First-principles data

amorphous SiO₂ with a surface OH density of 4.1 nm⁻², band of the Si-O stretch of OH bonded to Si (the higher in wavenumber of 2 such; one mode per cell) at the reacting site before the step O-H* + O-HfI3* → (O)2HfI2* + HI (earlier: HfI4 binds at O-H and loses I as HI), simulation cell of 1.5 nm² by DFT-PBEsol (remark: not checked against measurements; one small patch, and a learned potential made the glass) → infrared intensity (per cell, field normal to the surface) 5.1 km/mol
HfO2 (Pca21), Zr on Hf's site next to interstitial O, charge +1, spin 1/2, about C1 symmetry, nucleus: O with 2 Hf at 2.04 to 2.15 Å and 1 Zr at 2.18 Å, 2.44 Å from the atom with the most spin by DFT-HSE06 (remark: this charge is never the stable one; the electron may be partly the host's own) → net p spin on the atom (in its PAW sphere) 0.037 electrons
bare, unpassivated NiSi(010) (space group No. 62, Pnma setting, b shortest), C atom (bonded to H, C and N, and to Ni of the surface) of intact adsorbed pyrrole, adsorbed at an areal density of 0.89/nm² by r²SCAN ΔSCF on r²SCAN+rVV10 geometries (remark: not checked against measurements; the thin slab distorts; the surface is metastable, as it has a lower form) → core-level C 1s binding-energy shift (relative to C bonded to H, N and C in gaseous pyrrole, after adding the adsorbate-free surface's work function) -0.59 eV, initial-state part of the C 1s shift (relative to C bonded to H, N and C in gaseous pyrrole, after adding the adsorbate-free surface's work function) 2.28 eV, final-state (screening) part of the C 1s shift (relative to C bonded to H, N and C in gaseous pyrrole, after adding the adsorbate-free surface's work function) -2.87 eV
β-Si₃N₄(0001) (NH₂: 6.0/nm², NH: 6.0/nm²), reaction Ta-N-H* + TiCl4 → Ta-N-TiCl3* + HCl (next cycle's ligand exchange; following N-H* + TaCl5 → N-TaCl4* + HCl and then N-TaCl4* + NH3 → N-TaCl3(NH2)* + HCl and then N-TaCl3(NH2)* + NH3 → N-TaCl2(NH2)2* + HCl and then N-TaCl2(NH2)2* + NH3 → N-TaCl(NH2)3* + HCl and then N-TaCl(NH2)3* + NH3 → N-Ta(NH2)4* + HCl; the grafted Ta is bonded to one NH of the surface), simulation cell of area 1.50 nm² by r²SCAN+rVV10 (remark: the saddle covers only a later part of the step) → change in the cell's outward dipole (at the transition state, from the surface before the step) -0.62 e Å
amorphous InGaZnO₄ cooled from the melt at 3 K/ps, O atom (bonded to 2 In and 1 Ga; 3.64 Å from the defect) at interstitial H (charge -1; as a hydroxyl; nearest metals Ga at 2.4 Å, Ga at 2.4 Å, Zn at 2.6 Å, Ga at 3.2 Å and Ga at 3.3 Å) by DFT-r2SCAN (remark: not checked against measurements; a learned potential made the glass; it may ionize in a larger cell; metals trap two of the electrons, and in HSE06 such forms are almost never as stable as charge +1; without the cell's charged background, about 0.2 eV higher per unit of positive charge; with the core hole its sign may differ) → initial-state O 1s binding-energy shift (relative to its element's mean in the defect-free film) -0.21 eV, initial-state O 1s binding-energy shift (relative to the same atom without the defect) 0.04 eV
gas-phase ion-pair formation e⁻ + AsMe2(OiPr) → AsMe2⁻ + OiPr⁺ (rearranged) + e⁻ by ωB97M-V//ωB97X-D3(BJ) (remark: not checked against measurements) → thermochemical threshold energy at 0 K 8.03 eV
hydrogen-terminated silicon (111) surface (one H per topmost atom) after replacing 2.6 hydrogen atoms per square nanometer with bromine, recoil ejection of SiBr from the surface, individual trajectory after a 18.73 eV surface-normal kick toward the vacuum on SiBr as a whole, linked to the slab by 3 Si–Si bonds, its Si located 2.25 Å below the uppermost atom, 1.15 nm² cell at 0 K by r²SCAN molecular dynamics → largest displacement in the slab (as the SiBr comes clear) 0.48 Å
cubic Ga₇AlAs₈ (F4̄3m), Mn_Ga defect, ordered compound, not a random alloy, Wyckoff site 4a, 4 × As at d_avg = 2.46 Å by DFT-r2SCAN → distance from the Mn atom to its nearest neighbour, As (charge 0) 2.46 Å, displacement of the Mn atom from the lattice site (charge 0) 0.04 Å, distance from the Mn atom to its nearest neighbour, As (charge -1) 2.48 Å, displacement of the Mn atom from the lattice site (charge -1) 0.04 Å
beta-gallium oxide (C2/m), N_O–Li_Ga pair, charge +3, at a 4-fold site of Ga and a 3-fold site of O, C1 symmetry, local vibrational mode: the 2nd highest of 3, mainly a stretch of O-N by PBEsol at r²SCAN's lattice (remark: its lab check passed, but had no case like this) → harmonic wavenumber 1258 cm-1
Pd in place of one Si atom 4.6 Å below the Si/Ti-terminated C54-TiSi2(131) surface, axes a < b < c by r²SCAN+rVV10 on rescaled rev-vdW-DF2 geometries (remark: the same calculation in rev-vdW-DF2 missed its lab check on pure metals) → substitution energy (Pd taken from solid Pd, Si returned to solid Si) 1.26 eV
stibnite Sb2S3 (Pnma), Er on Sb's site, on the 4c site with 5 S neighbours at a mean 2.70 Å, in the growth that favours it most, with chemical potentials relative to the elements of -5.13 eV for Er and 0 eV for Sb by r²SCAN+rVV10 with HSE06 band edges (remark: a lower state may be missing; the guest's 4f shell is frozen; not checked against measurements) → formation energy with Fermi level at valence band top (charge +2) -0.41 eV, formation energy with Fermi level at valence band top (charge 0) 0.34 eV, formation energy with Fermi level at valence band top (charge -2) 3.23 eV, formation energy with Fermi level in mid gap 0.34 eV
wurtzite gallium nitride, S_N–Fe_Ga pair, charge +1, spin 5/2, about C3v symmetry, nucleus: S with 3 Ga at 2.26 Å and 1 Fe at 2.29 Å, part of the defect, 2.29 Å from the atom with the most spin by r²SCAN on HSE06 geometries → quadrupole coupling eQVzz/h of ³³S 0.95 MHz, net spin on the atom (in its Voronoi cell) 0.139 electrons
fluorine-doped TiO₂ in the anatase (I41/amd) structure (F on 0.781% of O sites, 4.6×10²⁰ F atoms per cm³), periodic neutral impurities, r2SCAN lattice of the undoped host, spin-orbit coupling neglected by TASK on r²SCAN geometries (remark: not checked against measurements) → Fermi level above the conduction band edge 0.197 eV
amorphous In-Zn oxide (In:Zn = 1:5), In atom (bonded to 5 O; to 6 O without the defect; 2.45 Å from the defect) at an O vacancy holding two H (charge 0; as two H on metals; the missing O was bonded to 2 In and 2 Zn; nearest metals Zn at 1.9 Å, In at 2.2 Å, In at 2.5 Å, Zn at 2.7 Å and Zn at 3.6 Å) by DFT-r2SCAN (remark: not checked against measurements; a learned potential made the glass; with the core hole its sign may differ) → initial-state In 1s binding-energy shift (relative to its element's mean in the defect-free film) 0.22 eV, initial-state In 1s binding-energy shift (relative to the same atom without the defect) -0.01 eV
antipolar orthorhombic Pbca HfO₂ with cation fractions of 9.38% lanthanum and 9.38% phosphorus, relaxed lattice parameters and positions (zero stress), one Hf₂₆La₃P₃O₆₄ SQS, no configurational averaging by r²SCAN+rVV10 → effective coordination number of La 6.5, mean bond length of La 2.383 Å, effective coordination number of Hf 6.4, mean bond length of Hf 2.122 Å, effective coordination number of P 4.4, mean bond length of P 1.627 Å
dissociation of adsorbed (CH₃)₂NNH₂ into adsorbed CH₃N(CH₂)NH₂ and H on Mo(110) at an EtCp precoverage of 2.3 nm⁻², A = 1.75 nm² by RPBE//rev-vdW-DF2 (remark: the reactant is unbound in this method, so this means little) → activation barrier from the adsorbed reactant 1.61 eV
polar orthorhombic (Pca21) Hf₀.₅Zr₀.₅O₂ with Ti on 12.5% of the cation sites, ε_xx = ε_yy = -2% referred to the polar phase's (111) plane, this phase's own lowest-energy orientation, one SQS realization, Hf₁₄Zr₁₄Ti₄O₆₄ by r²SCAN+rVV10 → volume per cation site 32.13 Å³, mean in-plane stress (positive if tensile) -8.0 GPa
amorphous InZnO_x (In/Zn = 1/1), O atom (bonded to 1 In and 2 Zn; 3.14 Å from the defect) at an O vacancy with one H 3.6 Å away (charge -1; as H on metal; the missing O was bonded to 1 In and 3 Zn; the metals nearest to the vacant site are In at 2.0 Å, Zn at 2.1 Å, In at 2.4 Å, In at 2.6 Å and Zn at 3.1 Å) by DFT-r2SCAN (remark: not checked against measurements; a learned potential made the glass; it may ionize in a larger cell; metals trap two of the electrons, and in HSE06 such forms are almost never as stable as charge +1; without the cell's charged background, about 0.2 eV higher per unit of positive charge; with the core hole its sign may differ) → initial-state O 1s binding-energy shift (relative to its element's mean in the defect-free film) 0.23 eV, initial-state O 1s binding-energy shift (relative to the same atom without the defect) 0.26 eV
rupture of the Si–N linkage upon H₂PO₄⁻ attack on Si(NHSiH₃)₂(NH₂)–NHSiH₃ (a molecular model of silicon nitride) in aqueous media, extra explicit waters: 3, etchant: 1 M, mechanism: associative by ωB97M-V/C-PCM//B3LYP-D4 (remark: this method missed its lab check; the change with temperature is unreliable; ωB97M-V's Si-N barriers are far below those from measured etch rates) → log10 of the Eyring rate per bond in s⁻¹ (80 °C, 1 mol/L of etchant) 3.6, log10 of the Eyring rate per bond in s⁻¹ (160 °C, 1 mol/L of etchant) 3.3
Mg3CdTe4 (P-43m), C on Mg's site, an ordered alloy by r²SCAN+rVV10 → distance from the C atom to its nearest neighbour, Te (charge +2) 2.26 Å, displacement of the C atom from the lattice site (charge +2) 0.05 Å, distance from the C atom to its nearest neighbour, Te (charge 0) 2.44 Å, displacement of the C atom from the lattice site (charge 0) 0.01 Å, distance from the C atom to its nearest neighbour, Te (charge -1) 2.16 Å, displacement of the C atom from the lattice site (charge -1) 1.98 Å
amorphous ZrO2 on amorphous Al2O3, O atom (bonded to 3 Zr at 1.99 to 2.64 Å; 1.6 Å from the defect's centre; 3.4 Å into the amorphous ZrO2 from the interface) at an O vacancy (charge +2; 4.2 Å into the amorphous ZrO2 from the interface) in a stack by DFT-HSE06 (remark: one small model of the interface; includes a wider rearrangement of the stack; atoms move off their sites) → intrinsic-atomic-orbital (IAO) charge of O (ground state) -0.83 e
3C-silicon carbide, Coᵢ defect, ground-state configuration along the migration path by DFT-PBEsol (remark: not checked against measurements) → lowest principal value of the elastic dipole (positive if it expands the crystal) (charge +1, Fermi level at the valence band top) 12.0 eV, middle principal value of the elastic dipole (positive if it expands the crystal) (charge +1, Fermi level at the valence band top) 12.0 eV, highest principal value of the elastic dipole (positive if it expands the crystal) (charge +1, Fermi level at the valence band top) 12.9 eV
aqueous conversion of [Pb(C2H3O2)(OH)(H2O)] (roughly seesaw, singlet, ligand bound by 2 carboxyl O) to [Pb(C2H3O2)(OH)(H2O)2] (square pyramidal, singlet, ligand bound by 2 carboxyl O), balanced by liquid water; ligand, in any protonation state: acetate by ωB97M-V/SMD//B3LYP-D4 with no outer waters (remark: not checked against measurements) → standard Gibbs energy change at 25 °C 8.6 kJ/mol
bare rutile GeO2(110), ordered monolayer of the alcohol C4H10O (R-OH → RO* + H*, R = butyl, H* on a surface anion) by r²SCAN+rVV10 on rev-vdW-DF2 geometries (remark: this kind of calculation missed its lab check; sensitive to the slab's thickness; at one density or more, protons moved, so the layer isn't quite the equation's product) → packing density with the lowest energy per molecule (out of 2.8, 3.74 and 4.2) 2.80 molecules/nm²
gas-phase dissociative ionization e⁻ + As(OH)(OiPr)2 → As(OiPr)2 + OH⁺ + 2 e⁻ by r²SCAN-D4//ωB97X-D3(BJ) (remark: not checked against measurements) → thermochemical threshold energy at 0 K 16.76 eV
Rh(acac)(CO)₂* → Rh(CH₃C(O)CHC(CH₂)O)(CO)₂* + H* on Rh(211) with a NH precoverage of 7.9 per nm², 1.78 nm² cell, acac: acetylacetonate by r²SCAN+rVV10//rev-vdW-DF2 (remark: the same calculation in rev-vdW-DF2 missed its lab check on clean surfaces' barriers; the slab's lower magnetic state isn't used; it binds differently on the clean surface) → energy of the transition state less that on the clean surface, both relative to the gas 3.44 eV
amorphous multicomponent oxide with In, Ga and Zn cations in a mole ratio of 2:1:3, O atom (bonded to 1 In, 1 Ga and 1 Zn at 1.84 to 2.09 Å), pristine, quenched model 6 by r²SCAN with semicore states (remark: such values missed their lab check; a learned potential made the glass) → quadrupole coupling C_Q of ¹⁷O 4.31 MHz
zinc-blende aluminum arsenide, Hᵢ–O_As pair, charge +2, Cs symmetry, local vibrational mode: the 4th highest of 7 by DFT-r2SCAN → harmonic wavenumber 469 cm-1, harmonic wavenumber (D in place of the defect's H) 463 cm-1, harmonic wavenumber (¹⁸O in place of ¹⁶O at the defect's O) 451 cm-1
bare (111)-oriented platinum surface, C atom (bonded to N and 2 C, and to Pt of the surface) of intact adsorbed aniline, adsorbed at an areal density of 0.94/nm² by r²SCAN+rVV10 → bond length C-N 1.35 Å, shortest bond length C-C 1.44 Å, longest bond length C-C 1.47 Å, bond length C-Pt (to the surface) 2.48 Å, height above the adsorbate-free surface's top heavy atom 2.3 Å
otherwise H-covered Ge(001) with a (2×1) reconstruction, reaction Br* + H* → HBr(g) (recombinative desorption) at neighbouring atoms of two dimers in one row (Ge-Br and Sn-H), surface supercell of 2.56 nm² by transition-state theory on HSE06-D3(BJ)//r²SCAN+rVV10 (remark: r2SCAN+rVV10 missed its lab check on barriers; the products lie above the transition state; the saddle may be that of another motion) → log10 of the rate constant of crossing the barrier in s⁻¹ (300 °C) -1.4, log10 of the rate constant of crossing the barrier in s⁻¹ (400 °C) 0.9, log10 of the rate constant of crossing the barrier in s⁻¹ (500 °C) 2.7
bilayer of WSSe (S-W-Se from the bottom) on WSSe (Se-W-S from the bottom) sliding from AbA BcB to AbA CaC stacking, out-of-plane pressure of 2 GPa, stacking labeled bottom to top, anions in uppercase by DFT (LDA) (remark: not checked against measurements) → energy of a shear domain wall (Frenkel-Kontorova model) 1.455 eV/nm, energy of a tensile domain wall (Frenkel-Kontorova model) 2.283 eV/nm, width of a tensile domain wall (Frenkel-Kontorova model) 4.52 nm
hexagonal Pd₂Si (palladium silicide) (P6̄2m), isolated 1.25 nm thick (0001) slab, thickness 7 atomic layers, two mixed Pd/Si surfaces, each cut 1.75 Å above the underlying Pd/Si layer by RPBE on rescaled r²SCAN geometries (remark: not checked against measurements) → excess energy over the bulk crystal (0 K, surplus atoms referred to diamond Si) 0.152 eV/atom, excess energy per nominal surface area (0 K, surplus atoms referred to diamond Si) 1.04 J/m²